Within DFT-HSE06, vanadium substituting for Ge in zincblende Ge₀.₅Si₀.₅ (remark: this charge state isn't settled) is found to have a shortest V–Si bond length, q = +1 of 2.46 Å, a V dopant offset from the lattice site at q = +1 of 0.46 Å, a shortest V–Si bond length, q = -1 of 2.41 Å and a V dopant offset from the lattice site at q = -1 of 0.12 Å.